Computed values

Q: What does r2SCAN meta-GGA give for Gd2CoSn4 [Amm2, #38]?
A: The Drude plasma frequency is 2.43 eV, the rms electron group velocity at EF is 3.59 ×10⁵ m/s, the resistivity–mean free path product (ρλ) is 31.4 ×10⁻¹⁶ Ω m², the minimum plasma frequency is 1.77 eV, the ωp,max is 3.33 eV and the resistivity scaling figure of merit ρλ for the best axis is 17.0 ×10⁻¹⁶ Ω m².